Calculated properties

BiGaAl2S6 (C2/c) | r²SCAN+rVV10 | E_exfol 15.1 meV Å⁻² | E_exf 63 meV per atom | monolayer IP 6.43 eV
La2Sc2O5 (Imma), (101) surface, ending in La4O3 over 2 O | r2SCAN | work function 2.4 eV